Formula  Symmetry  Functional  Result
CdCl2  P-3m1, #164  r2SCAN+rVV10  Bader partial charge averaged over Cd sites 1.21 e; Bader partial charge averaged over Cl sites -0.61 e
SrCa2Mg9  R-3m  r2SCAN  Bader partial charge averaged over Sr sites 1.28 e; Bader partial charge averaged over Ca sites 1.27 e; Bader partial charge averaged over Mg sites -0.40 e
Tl3MnCl7  P4/mbm, #127  r2SCAN+U+rVV10  Bader partial charge averaged over Tl sites 0.81 e; Bader partial charge averaged over Mn sites 1.64 e; Bader partial charge averaged over Cl sites -0.58 e
Ag4Te3S8  R-3m  r2SCAN  Bader partial charge averaged over Ag sites 0.47 e; Bader partial charge averaged over Te sites 1.24 e; Bader partial charge averaged over S sites -0.70 e
VMn4Ga  C2/m, #12  r2SCAN  Bader partial charge averaged over V sites 0.54 e; Bader partial charge averaged over Mn sites 0.02 e; Bader partial charge averaged over Ga sites -0.60 e
Y4Pt2Zn5  P2/m  r2SCAN  Bader partial charge averaged over Y sites 1.63 e; Bader partial charge averaged over Pt sites -1.70 e; Bader partial charge averaged over Zn sites -0.62 e
LaNiRh  P-6m2, #187  r2SCAN  Bader partial charge averaged over La sites 1.53 e; Bader partial charge averaged over Ni sites -0.50 e; Bader partial charge averaged over Rh sites -1.03 e
Mg3AuSn  Pmma, #51  r2SCAN  Bader partial charge averaged over Mg sites 1.49 e; Bader partial charge averaged over Au sites -2.69 e; Bader partial charge averaged over Sn sites -1.79 e
C5H4O2N4  P-1, #2  r2SCAN+rVV10  Bader partial charge averaged over C sites 1.27 e; Bader partial charge averaged over H sites 0.35 e; Bader partial charge averaged over O sites -1.24 e; Bader partial charge averaged over N sites -1.32 e
AcGa  Cmcm, #63  r2SCAN  Bader partial charge averaged over Ac sites 1.32 e; Bader partial charge averaged over Ga sites -1.32 e
HfTa2Sn  P21/m, #11  r2SCAN  Bader partial charge averaged over Hf sites 1.26 e; Bader partial charge averaged over Ta sites 0.15 e; Bader partial charge averaged over Sn sites -1.56 e
Sr2VF7  P21/c, #14  r2SCAN+U  Bader partial charge averaged over Sr sites 1.74 e; Bader partial charge averaged over V sites 2.12 e; Bader partial charge averaged over F sites -0.80 e
C13H9NO5  P-1  r2SCAN+rVV10  Bader partial charge averaged over C sites 0.49 e; Bader partial charge averaged over H sites 0.09 e; Bader partial charge averaged over O sites -1.19 e; Bader partial charge averaged over N sites -1.29 e
TbCrTeO6  P-31c  r2SCAN+U  Bader partial charge averaged over Tb sites 2.33 e; Bader partial charge averaged over Cr sites 1.89 e; Bader partial charge averaged over Te sites 3.44 e; Bader partial charge averaged over O sites -1.28 e
Pb4Zr3TiO12  P1, #1  r2SCAN  Bader partial charge averaged over Pb sites 1.39 e; Bader partial charge averaged over Zr sites 2.65 e; Bader partial charge averaged over Ti sites 2.34 e; Bader partial charge averaged over O sites -1.32 e
Cs2Li2SrBr6  C2/m, #12  r2SCAN+rVV10  Bader partial charge averaged over Cs sites 0.86 e; Bader partial charge averaged over Li sites 0.89 e; Bader partial charge averaged over Sr sites 1.59 e; Bader partial charge averaged over Br sites -0.85 e
Rh2IrS6  C2/m, #12  r2SCAN  Bader partial charge averaged over Rh sites 0.57 e; Bader partial charge averaged over Ir sites 0.60 e; Bader partial charge averaged over S sites -0.29 e
BaRhIn3  Cmmm, #65  r2SCAN  Bader partial charge averaged over Ba sites 1.19 e; Bader partial charge averaged over Rh sites -0.95 e; Bader partial charge averaged over In sites -0.08 e
LaPd2Zn2  C2/m, #12  r2SCAN  Bader partial charge averaged over La sites 1.60 e; Bader partial charge averaged over Pd sites -0.80 e; Bader partial charge averaged over Zn sites 0.00 e
Mg3NbPd12  P4/mmm, #123  r2SCAN  Bader partial charge averaged over Mg sites 1.61 e; Bader partial charge averaged over Nb sites 1.55 e; Bader partial charge averaged over Pd sites -0.53 e
RbKGe2Br6  C2/c, #15  r2SCAN+rVV10  Bader partial charge averaged over Rb sites 0.87 e; Bader partial charge averaged over K sites 0.87 e; Bader partial charge averaged over Ge sites 0.95 e; Bader partial charge averaged over Br sites -0.61 e
MnCoRuAl  F-43m, #216  r2SCAN  Bader partial charge averaged over Mn sites 0.62 e; Bader partial charge averaged over Co sites -0.68 e; Bader partial charge averaged over Ru sites -1.84 e; Bader partial charge averaged over Al sites 1.89 e
CaHf2Zn9  R-3m  r2SCAN  Bader partial charge averaged over Ca sites 1.35 e; Bader partial charge averaged over Hf sites 1.19 e; Bader partial charge averaged over Zn sites -0.41 e
TiW  Amm2, #38  r2SCAN  Bader partial charge averaged over Ti sites 1.01 e; Bader partial charge averaged over W sites -1.01 e